{"compound": "monoclinic As1 Nb2 P3 Ta2", "space_group": "No. 8", "method": "SOGGA", "excess enthalpy over a mechanical mixture of Cm Nb4AsP3 and Cm Ta4AsP3 [meV atom⁻¹]": -1.042}